Simulation summary

- ZrO2 in the centrosymmetric, antipolar orthorhombic Pbca structure, ε_xx = ε_yy = -3% referred to the polar phase's (111) plane, this phase's own lowest-energy orientation: r2SCAN+rVV10 Zr effective coordination number 6.8, average bond length of Zr 2.127 Å, O effective coordination number 3.4, average bond length of O 2.126 Å